Compound  Case  Method  Remark  Result
bare W(110)  reaction [C7H7N]H* + HfCl4 → [C7H7N]HfCl3* + HCl at a full inhibitor layer of p-toluidine (bound by toluidine → C7H8N* + ½ H2; 2.0 per nm²), 1.48 nm² cell, gas at 10 Pa  transition-state theory on r²SCAN+rVV10  not checked against measurements; with estimated vibrations  log10 of the net turnover frequency in s⁻¹ at 150 °C, neglecting competing reactions -9.1; log10 of the net turnover frequency in s⁻¹ at 250 °C, neglecting competing reactions -6.2; log10 of the net turnover frequency in s⁻¹ at 350 °C, neglecting competing reactions -5.4
TiN(100) (clean surface)  reaction Ru(tmm)(CO)3 → Ru(tmm)(CO)2* + CO* (Ru(tmm)(CO)3 = tricarbonyl(trimethylenemethane)ruthenium) at a full inhibitor layer of benzenethiol (bound by PhSH → C6H5S* + ½ H2; 2.8 per nm²), less one molecule per cell,, 10 Pa gas pressure, 1.78 nm² cell  transition-state theory on optB88-vdW//r²SCAN+rVV10  not checked against measurements; a spectator ligand has slipped on or left its metal; an unconfirmed saddle; its electronic state is in doubt; the product can fall back, so it assumes a further step that takes 1 s; with estimated vibrations  log10 of the net turnover frequency in s⁻¹ at 150 °C, neglecting competing reactions -5.7; log10 of the net turnover frequency in s⁻¹ at 250 °C, neglecting competing reactions -5.2; log10 of the net turnover frequency in s⁻¹ at 350 °C, neglecting competing reactions -6.1
a-Al2O3 with a surface OH coverage of 7.2 per nm²  reaction O-[C4H12NSi]* + Hf(NMe2)4 → O-Hf(NMe2)3* + [C4H12NSi]NMe2 (Hf(NMe2)4 = tetrakis(dimethylamido)hafnium) at a full inhibitor layer of bis(dimethylamino)dimethylsilane (bound by SiMe2(NMe2)2 + H* → SiC4H12N* + C2H7N; 1.8 per nm²), 10 Pa gas pressure, 1.11 nm² cell  transition-state theory on optB88-vdW//r²SCAN+rVV10  not checked against measurements; from a constrained structure, not a true saddle; one patch of a glass that a learned potential made; the slab has a lower form; with estimated vibrations  log10 of the net turnover frequency in s⁻¹ at 150 °C, neglecting competing reactions -23.9; log10 of the net turnover frequency in s⁻¹ at 250 °C, neglecting competing reactions -20.7; log10 of the net turnover frequency in s⁻¹ at 350 °C, neglecting competing reactions -18.5
hydroxylated m-ZrO2(-111), bridging OH coverage 4.5 nm⁻²  reaction O-H* + Ru(EtCp)2 → O-Ru(EtCp)* + EtCpH (Ru(EtCp)2 = bis(ethylcyclopentadienyl)ruthenium) at a full inhibitor layer of aniline (bound by aniline + OH* → C6H6N* + H2O; 2.3 per nm²), 10 Pa gas pressure, 1.33 nm² cell  transition-state theory on HSE06-D3(BJ)//r²SCAN+rVV10  not checked against measurements; from a constrained structure, not a true saddle; with estimated vibrations  log10 of the net turnover frequency in s⁻¹ at 150 °C, neglecting competing reactions -14.8; log10 of the net turnover frequency in s⁻¹ at 250 °C, neglecting competing reactions -12.4; log10 of the net turnover frequency in s⁻¹ at 350 °C, neglecting competing reactions -10.7
α-cristobalite SiO2(101) with 4.9 Q³ silanols per nm²  reaction O-H* + Ru(EtCp)2 → O-Ru(EtCp)* + EtCpH (Ru(EtCp)2 = bis(ethylcyclopentadienyl)ruthenium) at a full inhibitor layer of (dimethylamino)trimethylsilane (bound by SiMe3(NMe2) + H* → SiC3H9* + C2H7N; 2.5 per nm²), less one molecule per cell,, 10 Pa gas pressure, 1.63 nm² cell  transition-state theory on r²SCAN+rVV10  not checked against measurements; from a constrained structure, not a true saddle; the separated products may be too high; with estimated vibrations  log10 of the net turnover frequency in s⁻¹ at 150 °C, neglecting competing reactions -23.0; log10 of the net turnover frequency in s⁻¹ at 250 °C, neglecting competing reactions -19.2; log10 of the net turnover frequency in s⁻¹ at 350 °C, neglecting competing reactions -16.7
a-HfO2 with a surface OH coverage of 6.7 per nm²  reaction HCOOH → O2CH* + H* (by O-H scission), 10 Pa gas pressure, 1.19 nm² cell  transition-state theory on HSE06-D3(BJ)//r²SCAN+rVV10  r2SCAN+rVV10 missed its lab check on sticking probabilities; one patch of a glass that a learned potential made; other bonds change too; the product can fall back, so it assumes a further step that takes 1 s; the saddle may be that of another motion; with estimated vibrations  log10 of the net turnover frequency in s⁻¹ at 150 °C, neglecting competing reactions 2.5; log10 of the net turnover frequency in s⁻¹ at 250 °C, neglecting competing reactions 0.2; log10 of the net turnover frequency in s⁻¹ at 350 °C, neglecting competing reactions -2.0; log10 of the net turnover frequency in s⁻¹ at 450 °C, neglecting competing reactions -3.6
bare Ru(0001)  reaction Hf(NMe2)4 → C8H23HfN4* + H* (by C-H scission; Hf(NMe2)4 = tetrakis(dimethylamido)hafnium) at a full inhibitor layer of benzaldehyde (bound by benzaldehyde → C7H5O* + ½ H2; 2.5 per nm²), less one molecule per cell,, 1.57 nm² cell, gas at 10 Pa  transition-state theory on optB88-vdW//r²SCAN+rVV10  not checked against measurements; assumes that the H is carried off; with estimated vibrations  log10 of the net turnover frequency in s⁻¹ at 150 °C, neglecting competing reactions -3.5; log10 of the net turnover frequency in s⁻¹ at 250 °C, neglecting competing reactions -4.1; log10 of the net turnover frequency in s⁻¹ at 350 °C, neglecting competing reactions -4.5
NH2/NH-terminated amorphous Si3N4 (4.3 NH2/nm², 4.3 NH/nm²)  reaction N-H* + SiMe3(OMe) → N-SiMe3* + MeOH (SiMe3(OMe) = methoxytrimethylsilane), 10 Pa gas pressure, 1.16 nm² cell  transition-state theory on HSE06-D3(BJ)//r²SCAN+rVV10  r2SCAN+rVV10 missed its lab check on sticking probabilities; a higher saddle may lie on the way; its edge-sharing tetrahedra may be unusually reactive; one patch of a glass that a learned potential made; the slab has a lower form  log10 of the net turnover frequency in s⁻¹ at 150 °C, neglecting competing reactions -10.0; log10 of the net turnover frequency in s⁻¹ at 250 °C, neglecting competing reactions -8.7; log10 of the net turnover frequency in s⁻¹ at 350 °C, neglecting competing reactions -7.7; log10 of the net turnover frequency in s⁻¹ at 450 °C, neglecting competing reactions -7.0
bare molybdenum(110)  reaction C5H13O2Si* → C3H7* + C2H6O2Si* at a full inhibitor layer of trimethoxy(propyl)silane (bound by Si(nPr)(OMe)3 → SiC5H13O2* + CH2O* + ½ H2; 2.0 per nm²), surface cell area 1.54 nm²  transition-state theory on r²SCAN+rVV10  this method missed its lab check on layers' densities and losses; a higher saddle may lie on the way; other bonds change too; the product can fall back, so it assumes a further step that takes 1 s; the products may lie far above their lowest places  log10 of the net turnover frequency in s⁻¹ at 150 °C, neglecting competing reactions -3.0; log10 of the net turnover frequency in s⁻¹ at 250 °C, neglecting competing reactions -2.4; log10 of the net turnover frequency in s⁻¹ at 350 °C, neglecting competing reactions -2.0; log10 of the net turnover frequency in s⁻¹ at 450 °C, neglecting competing reactions -1.8
Si0.5Ge0.5(100)-(2×1) with the dangling bond of each dimer atom saturated by one H  reaction SiH3Me → SiH2Me* + H* (opening one of the surface's Si-Ge bonds; SiH3Me = methylsilane), 10 Pa gas pressure, 1.22 nm² cell  transition-state theory on optB88-vdW//r²SCAN+rVV10  r2SCAN+rVV10 missed its lab check on sticking probabilities; one random arrangement of the alloy; with estimated vibrations  log10 of the net turnover frequency in s⁻¹ at 150 °C, neglecting competing reactions -16.0; log10 of the net turnover frequency in s⁻¹ at 250 °C, neglecting competing reactions -12.6; log10 of the net turnover frequency in s⁻¹ at 350 °C, neglecting competing reactions -10.2; log10 of the net turnover frequency in s⁻¹ at 450 °C, neglecting competing reactions -8.8